First-principles data

Task: estimate the r²SCAN on r²SCAN+rVV10 geometries result for an N atom (in C6H19HfN4; bonded to H, N and Hf; accepting an H bond from N) of the adsorbed product of the step N-Hf(NEtMe)3* + N2H4 → N-Hf(NEtMe)2(NHNH2)* + HNEtMe (earlier: Hf(NEtMe)4 binds at N-H and loses NEtMe as HNEtMe) on (0001) face of beta-Si<sub>3</sub>N<sub>4</sub> bearing 6.0 NH<sub>2</sub> and 6.0 NH species per square nanometre (coverage 0.67 per nm²) (remark: the product may have lower forms).
Answer: Bader atomic charge q(N) in the electronic ground state -0.97 e, Q<sub>Bader</sub> of N (final state, incl. core-hole charge) -0.90 e and gain in QTAIM electron population of the adsorbate due to the core hole (exaggerates the charge transfer) 0.18

Task: estimate the r2SCAN result for Tc on Al's site in wurtzite AlN (P63mc) (charge 0).
Answer: q<sub>Bader</sub>(N) averaged over 3 atoms 2.0 Å from the defect center -2.08 e, Bader atomic charge at a single N site (distance to defect centre: 2.2 Å) -2.16 e, Bader atomic charge at a single N site (distance to defect centre: 2.6 Å) -2.36 e, q<sub>Bader</sub>(Al) averaged over 3 atoms 2.8 Å from the defect center 2.40 e, q<sub>Bader</sub>(Al) averaged over 6 atoms 3.2 Å from the defect center 2.40 e and q<sub>Bader</sub>(Al) averaged over 3 atoms 3.3 Å from the defect center 2.40 e

Q: What does r²SCAN on r²SCAN+rVV10 geometries give for an N atom (bonded to 2 C and Ga) of intact adsorbed Ga(NMe2)3 on α-cristobalite SiO<sub>2</sub>(101) surface with 4.9 single silanol groups per nm² (coverage 0.61 per nm²) (remark: at best metastable, as a reacted form is lower)?
A: The Bader atomic charge q(N) in the electronic ground state is -1.28 e, the Q<sub>Bader</sub> of N (final state, incl. core-hole charge) is -1.18 e and the gain in QTAIM electron population of the adsorbate due to the core hole (exaggerates the charge transfer) is 0.11.

Q: What does r²SCAN on r²SCAN+rVV10 geometries give for an N atom (in C2H6NSi; bonded to 2 C and Si) of reacted SiH3(NMe2) (split into C2H7NSi (on Ru) and 2 × H (on Ru)) on Ru(0001), with a quarter layer of O in hcp hollows (2×2) (coverage 0.99 per nm²) (remark: other products may be lower)?
A: The Bader atomic charge q(N) in the electronic ground state is -1.58 e, the Q<sub>Bader</sub> of N (final state, incl. core-hole charge) is -1.34 e and the gain in QTAIM electron population of the adsorbate due to the core hole (exaggerates the charge transfer) is 0.70.